Computed values

ScHf2Co3 in P4/mmm by r2SCAN -> colour CIELAB (L*) 72, colour CIELAB (a*) -2, colour CIELAB (b*) -6, colour CIELAB (C*) 6
Sc<sub>4</sub>Pt<sub>2</sub>Zn<sub>3</sub> in P-3m1 by r2SCAN -> colour CIELAB (L*) 78, colour CIELAB (a*) 5, colour CIELAB (b*) 15, colour CIELAB (C*) 16
Cr<sub>5</sub>Rh in Cmmm by r2SCAN -> colour CIELAB (L*) 77, colour CIELAB (a*) 2, colour CIELAB (b*) 2, colour CIELAB (C*) 3
SrIrAl in Pbcm by r2SCAN -> colour CIELAB (L*) 78, colour CIELAB (a*) -3, colour CIELAB (b*) 1, colour CIELAB (C*) 3
MnCoRuSn in F-43m by r2SCAN -> colour CIELAB (L*) 76, colour CIELAB (a*) 2, colour CIELAB (b*) -2, colour CIELAB (C*) 3
TiCu4Au in F-43m by r2SCAN -> colour CIELAB (L*) 79, colour CIELAB (a*) 1, colour CIELAB (b*) -4, colour CIELAB (C*) 5
CaY5Sb6 in C2/m by r2SCAN+rVV10 -> colour CIELAB (L*) 63, colour CIELAB (a*) 3, colour CIELAB (b*) -2, colour CIELAB (C*) 3
Nb<sub>14</sub>WGe in Cmmm by r2SCAN -> colour CIELAB (L*) 81, colour CIELAB (a*) 0.00, colour CIELAB (b*) 4, colour CIELAB (C*) 4